Simulation summary

1. clean W(110), reaction AlMe3 → AlMe2* + Me* (AlMe3 = trimethylaluminium) at a full inhibitor layer of butanethiol (bound by BuSH → C4H9* + S* + ½ H2; 2.7 per nm²), 1.48 nm² cell: r2SCAN+rVV10 (remark: not checked against measurements; the inhibitors move aside, over an unknown barrier; the top may be a constrained point on the way into the layer) transition-state energy (relative to the separated reactants) 0.15 eV
2. amorphous SiO2 with 4.1 OH per nm², reaction Mo(CO)6 → Mo(CO)5* + CO at a full inhibitor layer of acetic acid (bound by AcOH + OH* → C2H3O2* + H2O; 3.4 per nm²), less one molecule per cell,, 1.45 nm² cell: HSE06-D3(BJ)//r2SCAN+rVV10 (remark: not checked against measurements; one patch of a glass that a learned potential made; the slab has a lower form) transition-state energy (relative to the separated reactants) 0.71 eV, activation barrier (from the adsorbed state) 1.36 eV, shift of the transition-state energy by the inhibitor (inhibited less uninhibited surface, each at its best site) 0.45 eV, reaction energy (from the separated reactants to the adsorbed products) 0.43 eV, reaction energy (from the separated reactants to the separated products) 0.60 eV
3. clean Ru(0001), reaction Ta(NMe2)5 → Ta(NMe2)4* + NMe2* (Ta(NMe2)5 = pentakis(dimethylamido)tantalum) at a full inhibitor layer of (dimethylamino)trimethylsilane (bound by SiMe3(NMe2) → SiC5H14N* + ½ H2; 1.9 per nm²), 1.57 nm² cell: r2SCAN+rVV10 (remark: not checked against measurements; the inhibitors move aside, over an unknown barrier) transition-state energy (relative to the separated reactants) 1.92 eV, activation barrier (from the adsorbed state) 2.56 eV, shift of the transition-state energy by the inhibitor (inhibited less uninhibited surface, each at its best site) 4.24 eV
4. a-Si3N4 with 4.3 NH2/nm² and 4.3 NH/nm², reaction [C5HF6O2]* + MoCl5 → Cl* + [C5HF6O2]MoCl4 at a full inhibitor layer of hexafluoroacetylacetone (enol) (bound by Hhfac + NH2* → C5HO2F6* + NH3; 1.7 per nm²), less one molecule per cell,, 1.16 nm² cell: rev-vdW-DF2//r2SCAN+rVV10 (remark: not checked against measurements; a higher saddle may lie on the way; its edge-sharing tetrahedra may be unusually reactive; one patch of a glass that a learned potential made; other bonds change too; the slab has a lower form) transition-state energy (relative to the separated reactants) 0.90 eV, activation barrier (from the adsorbed state) 1.98 eV
5. amorphous HfO2 with 6.7 OH per nm², reaction O-H* + Hf(MeCp)2Me(OMe) → O-Hf(MeCp)2Me* + MeOH (Hf(MeCp)2Me(OMe) = methoxo(methyl)bis(methylcyclopentadienyl)hafnium) at a full inhibitor layer of bis(dimethylamino)dimethylsilane (bound by SiMe2(NMe2)2 + H* → SiC4H12N* + C2H7N; 1.7 per nm²), 1.19 nm² cell: optB88-vdW//r2SCAN+rVV10 (remark: not checked against measurements; a surface atom is drawn up, over an unknown barrier; from a constrained structure, not a true saddle; one patch of a glass that a learned potential made) transition-state energy (relative to the separated reactants) 0.88 eV, activation barrier (from the adsorbed state) 1.86 eV, shift of the transition-state energy by the inhibitor (inhibited less uninhibited surface, each at its best site) 1.65 eV
6. a-Al2O3 with an OH site density of 7.2 sites/nm², reaction [C4H9O3P]H* + HfCl4 → [C4H9O3P]HfCl3* + HCl at a full inhibitor layer of butylphosphonic acid (bound by BuPO3H2 + OH* → PC4H10O3* + H2O; 5.4 per nm²), less one molecule per cell,, 1.11 nm² cell: r2SCAN+rVV10 (remark: not checked against measurements; one patch of a glass that a learned potential made; the reference layer relaxed to a lower form; the slab has a lower form) transition-state energy (relative to the separated reactants) -0.18 eV, activation barrier (from the adsorbed state) 0.68 eV
7. clean Mo(110), reaction Mo(NtBu)2(NMe2)2 → Mo(NtBu)2(NMe2)* + NMe2* (Mo(NtBu)2(NMe2)2 = bis(tert-butylimido)bis(dimethylamido)molybdenum) at a full inhibitor layer of aniline (bound by aniline → C6H6N* + ½ H2; 2.6 per nm²), less one molecule per cell,, 1.54 nm² cell: r2SCAN+rVV10 (remark: not checked against measurements; an unconfirmed saddle) transition-state energy (relative to the separated reactants) -0.82 eV, activation barrier (from the adsorbed state) 0.32 eV, shift of the transition-state energy by the inhibitor (inhibited less uninhibited surface, each at its best site) 3.83 eV
8. bare TiN(100), reaction RuO4 → RuO3* + O* at a full inhibitor layer of butanal (bound by butanal → C4H7O* + ½ H2; 5.6 per nm²), 1.78 nm² cell: optB88-vdW//r2SCAN+rVV10 (remark: not checked against measurements; a higher saddle may lie on the way; from a constrained structure, not a true saddle; its electronic state is in doubt; the inhibitors move aside, over an unknown barrier; the top may be a constrained point on the way into the layer) transition-state energy (relative to the separated reactants) -0.24 eV, shift of the transition-state energy by the inhibitor (inhibited less uninhibited surface, each at its best site) 5.83 eV